Simulation summary

Crystal & Symmetry & Case & Method & EA [eV] \\
\hline
(010)-oriented ordered Mg₀.₅Zn₀.₅O surface & Pmc2₁ & 5.6 Å film & PBEsol & 3.3 \\